First-principles data

crystal & symmetry & case & theory & result \\
\hline
tetragonal Ni2ZrZn & P4/mmm, no. 123 & on the lattice of MgZrNi2 & r²SCAN & D(E) averaged from about 0.2 eV below to about 0.2 eV above EF 0.690 states/eV per atom; average electron speed at the Fermi level 3.709 10⁵ m/s; isotropically averaged Drude plasma energy 4.614 eV; free-carrier plasma energy in the ab plane 4.705 eV; free-carrier plasma energy in the c direction 4.427 eV; direction-averaged ρλ 10.73 10⁻¹⁶ Ω m² \\
hexagonal SnSc4N2S & P-6m2, no. 187 & - & HSEsol & D(E) averaged from about 0.2 eV below to about 0.2 eV above EF 0.269 states/eV per atom \\
BaCoCu2O4 & P4/mmm & on the lattice of SrCoCu2O4 & mTASK & D(E) averaged from about 0.2 eV below to about 0.2 eV above EF 0.276 states/eV per atom; degree of spin polarisation around EF 43.32 %; maximum site-projected spin moment 2.037 Bohr magnetons \\
TaSe2 & R-3m & +2.25% shear strain between [1-100] and [11-20] & rVV10 & D(E) averaged from about 0.2 eV below to about 0.2 eV above EF 0.584 states/eV per atom; average electron speed at the Fermi level 4.660 10⁵ m/s; strain energy Es 1.805 meV per atom; shearing stress 1.079 GPa \\